Compound; Symmetry; Method; Remark; Maximum zone-center phonon frequency (no LO-TO splitting) [cm⁻¹]
W₃Mo₅N₈; P6̄m2, No. 187; PET-OMAD-S (machine-learned potential); without LO-TO splitting; 619